amorphous Al2O3 with 7.2 OH per nm², reaction O-[C3H9Si]* + MoO2Cl2 → O-MoOCl2(O[C3H9Si])* at a full inhibitor layer of (dimethylamino)trimethylsilane (bound by SiMe3(NMe2) + H* → SiC3H9* + C2H7N; 2.7 per nm²), 1.11 nm² cell by rev-vdW-DF2//r2SCAN+rVV10 (remark: not checked against measurements; one patch of a glass that a learned potential made; the slab has a lower form) -> energy of the transition state with respect to the separated reactants 0.66 eV, reaction barrier from the adsorbed state 1.17 eV, E(adsorbed products) − E(separated reactants) -1.08 eV
Ga₂O₃ in the amorphous phase, Ga atom (neighbours O at 1.88, 1.94, 2.08 and 2.31 Å; nearest metal Ga at 2.99 Å; 1.89 Å from the defect) with the most spin in its sphere at an O vacancy (charge +1; the missing O was bonded to 3 Ga; nearest metals Ga at 1.9 Å, Ga at 2.3 Å, Ga at 2.9 Å, Ga at 3.2 Å and Ga at 3.5 Å) by LAK on r2SCAN geometries (remark: not checked against measurements; a learned potential made the glass; the isotropic part lacks core polarization; this form is never the stable one in HSE06) -> A_iso(⁶⁹Ga) 4160 MHz, ⁶⁹Ga principal HFCC (smallest in magnitude) 4079 MHz, intermediate-magnitude principal value of the ⁶⁹Ga hyperfine tensor 4081 MHz, gallium-69 principal hyperfine parameter A of largest magnitude 4319 MHz
reaction Al(C2H5)(Cp)* → Al(Cp)* + C2H5* on Al-terminated Al3Ta(110) by RPBE//rev-vdW-DF2 (remark: no saddle was found on the path) -> E_a along the proposed path (from the adsorbed reactant) 0.10 eV
a-Ga-Zn-O (cation ratio Ga:Zn = 5:1), O atom (bonded to 3 Ga; 3.70 Å from the defect) at interstitial H (charge +1; as a hydroxyl; nearest metals Ga at 2.5 Å, Ga at 2.5 Å, Zn at 2.5 Å, Zn at 2.5 Å and Ga at 2.6 Å) by LAK on r2SCAN geometries (remark: such values missed their lab check; a learned potential made the glass; includes a lasting rearrangement of the glass) -> ¹⁷O quadrupole coupling C_Q (eQV_zz/h) 5.00 MHz